Computed values

reaction Ru(chd)(CO)3* → Ru(cyclo[CH2CHCHCHCHCH])(CO)3* + H* on Ru(0001) precovered with 10.1 O per nm², 1.59 nm² cell, chd: 1,3-cyclohexadiene by RPBE//rev-vdW-DF2 (remark: the clean surface's cell may differ in width; it binds differently on the clean surface; the top lies below the separated reactants or products) -> transition-state destabilization relative to the clean surface, both energies referenced to the gas (positive = less stable) 1.22 eV
NH₃* + Cl* → NH₂* + HCl* on Mo(110) (8.9 Cl/nm² precoverage), in-plane cell area 1.12 nm² by optB88-vdW//rev-vdW-DF2 (remark: the same calculation in rev-vdW-DF2 missed its lab check on clean surfaces' barriers; the barrier may be too high, as the path starts above the reactants' lowest state; the layer rearranges into a higher form than its reference, and a lower one may exist; it binds differently on the clean surface; the clean surface's value is doubtful) -> transition-state destabilization relative to the clean surface, both energies referenced to the gas (positive = less stable) 1.65 eV